{"compound": "B32 NaIn", "system": "electrons", "method": "HSE06 + spin-orbit coupling", "thermopower S with 1e+18 carriers/cm³ at 600 K [μV K⁻¹]": -26, "thermopower S with 1e+19 carriers/cm³ at 600 K [μV K⁻¹]": -26, "thermopower S with 1e+20 carriers/cm³ at 600 K [μV K⁻¹]": -28, "thermopower S with 1e+21 carriers/cm³ at 600 K [μV K⁻¹]": -36}
{"compound": "ordered In₀.₂₅Ga₀.₇₅As", "space_group": "P4̄3m", "system": "holes", "method": "HSE06 + spin-orbit coupling", "thermopower S with 1e+18 carriers/cm³ at 600 K [μV K⁻¹]": 549, "thermopower S with 1e+19 carriers/cm³ at 600 K [μV K⁻¹]": 353, "thermopower S with 1e+20 carriers/cm³ at 600 K [μV K⁻¹]": 178, "thermopower S with 1e+21 carriers/cm³ at 600 K [μV K⁻¹]": 69}
{"compound": "YbAuSb", "space_group": "P6₃mc", "system": "holes", "method": "r2SCAN + spin-orbit coupling", "remark": "The undoped crystal's own electrons and holes change the coefficient by 10 μV/K or more up to 10²¹ per cm³ at 300 K, up to 10²¹ at 600 K and up to 10²¹ at 900 K, and the second set's often at heavier doping and lower temperature too. Those values, of which some even have their sign reversed, hang on the overlap, and on giving electrons and holes the same relaxation time. r2SCAN can close a real gap", "thermopower S with 1e+18 carriers/cm³ at 600 K [μV K⁻¹]": -102, "thermopower S with 1e+19 carriers/cm³ at 600 K [μV K⁻¹]": -102, "thermopower S with 1e+20 carriers/cm³ at 600 K [μV K⁻¹]": -102, "thermopower S with 1e+21 carriers/cm³ at 600 K [μV K⁻¹]": -108}
{"compound": "KHgF3", "space_group": "Pm-3m", "system": "holes", "method": "r2SCAN + spin-orbit coupling", "remark": "The undoped crystal's own electrons and holes change the coefficient by 10 μV/K or more up to 10¹⁸ per cm³ at 900 K, and the second set's often at heavier doping and lower temperature too. Those values hang on the gap, and on giving electrons and holes the same relaxation time. r2SCAN usually makes a gap too narrow. HSE06 gives these bands a gap of 2.16 eV", "thermopower S with 1e+18 carriers/cm³ at 600 K [μV K⁻¹]": 737, "thermopower S with 1e+19 carriers/cm³ at 600 K [μV K⁻¹]": 539, "thermopower S with 1e+20 carriers/cm³ at 600 K [μV K⁻¹]": 341, "thermopower S with 1e+21 carriers/cm³ at 600 K [μV K⁻¹]": 143}